Within r2SCAN, Ba2SrAu2Al2O5 in I4/mmm is found to have a volume of 16.1 Å³/atom. monoclinic Nb11 Ta7 Te24 in Pm was studied in rev-vdW-DF2, where its energy of formation equals -0.38 eV/atom. SmEr9Bi2Pt2Sn7Ge2SiO42 in C2/m was studied in r2SCAN, where its shear modulus equals 105 GPa and its Young's modulus equals 269 GPa. Within r2SCAN, ScMgCu2 in Fm-3m is found to have an energy of formation of -0.20 eV/atom. orthorhombic Be2 Ga2 Nb3 Si2 in Immm was studied in r2SCAN, where its shear modulus equals 117 GPa and its Young's modulus equals 283 GPa. orthorhombic Mg2 O3 V1 in Immm (double counting: following, kelvin: 600) was studied in r²SCAN+DMFT at 600 K, where its magnetic ions' share of the states at the poorer edge of the gap by DMFT, taken as 0 if there is no gap or a wide band sets it equals 90 %. Within r2SCAN, AgPd2Al5O10H2 in R-3m is found to have a net moment of 0.00 μB/atom. In experiments on GaP (zinc-blende, F-43m), the surface energy is 1.9 J/m² ((110) face). Within r2SCAN, a (11-20)-oriented 4H-GaP surface in P63mc is found to have a surface energy of 0.85 J/m2. Within r2SCAN, triclinic As4 Ru1 in P-1 is found to have a bulk modulus of 118 GPa. Within r²SCAN+rVV10, monoclinic As1 Ca2 Na1 S4 Y2 in C2/m is found to have a shear modulus of 44 GPa and a Young's modulus of 107 GPa. Within r²SCAN+U, rhombohedral Al1 Cr3 O12 Rh1 in R-3 is found to have a density of 3.31 g/cm³ and an energy above competing phases of 3 meV/atom. trigonal Al3 Se4 in P-3m1 was studied in r²SCAN+rVV10, where its width of the clear window above the lowest plasmon equals 1.27 eV, its width of the hyperbolic range of photon energy equals 0.87 eV, its chroma C* equals 17, its lightness L* equals 45, its redness a* equals 0.00 and its yellowness b* equals -17. HfTa6TeO20 in P-4m2 was studied in evGW0 from r²SCAN, where its least direct gap by evGW0 equals 2.95 eV. monoclinic Al2 O8 Si2 Sn1 in C2/c was studied in r2SCAN, where its shear modulus equals 29 GPa and its Young's modulus equals 78 GPa. Within PBEsol, MnP-type NiSi in Pnma is found to have a net moment of 0.00 μB/atom. orthorhombic Ga1 O4 Sb1 in Cmmm was studied in HISS, where its calculated band gap by HISS equals 4.22 eV and its calculated excess of the least direct gap over the band gap by HISS equals 0.00 eV. La3Rh9SiB5 in P-62m was studied in LDA, where its density equals 9.65 g/cm³, its energy above competing phases equals 37 meV/atom and its states at Fermi level equals 0.40 per eV per atom. The (100) surface of Sr2Al in C2/m was studied in r2SCAN, where its surface energy equals 0.31 J/m2. Hg2W3MoSe6S2 in R-3m was studied in r²SCAN+rVV10, where its energy of formation equals -0.60 eV/atom. Within r2SCAN, BiScGaO4 in R-3m is found to have a bulk modulus of 160 GPa. rhombohedral Al1 O3 Rh1 in R-3 was studied in HSE06, where its lattice thermal conductivity in its best direction at 300 K by the Boltzmann equation in HSE06 equals 32.87 W/(m K). rhombohedral Ge1 In1 Se1 in R-3m was studied in r²SCAN+rVV10, where its volume equals 27.3 Å³/atom. Within HSE06, triclinic O3 Ta1 Zn1 in P-1 is found to have a calculated band gap of 2.68 eV. SrCuPF in P4/nmm was studied in r2SCAN, where its shear modulus equals 41 GPa and its Young's modulus equals 103 GPa.